| Compound | Space group | Method | Remark | Result |
|---|---|---|---|---|
| Ag1 Rh1 Ru2 | Pmmm, #47 | DFT-PBEsol | - | bulk modulus 231 GPa |
| C2 Hf1 Nb1 W1 | R3m, #160 | DFT-PBEsol | without LO-TO splitting | top zone-centre optical mode 635 cm^-1 |